Computed values

[DFT-r2SCAN] InGaZnO4 in the amorphous phase, O atom (bonded to 1 Ga and 2 Zn; 3.99 Å from the defect) at an O vacancy (charge 0; the missing O was bonded to 1 In, 2 Ga and 1 Zn; nearest metals Ga at 1.5 Å, Ga at 1.7 Å, Zn at 2.2 Å, In at 2.4 Å and Ga at 3.5 Å) (remark: not checked against measurements; a learned potential made the glass; with the core hole its sign may differ): initial-state ΔBE(O 1s) vs. the O mean in the defect-free film = -0.60 eV, O 1s BE shift (initial state only, same atom, defective minus pristine) = -0.03 eV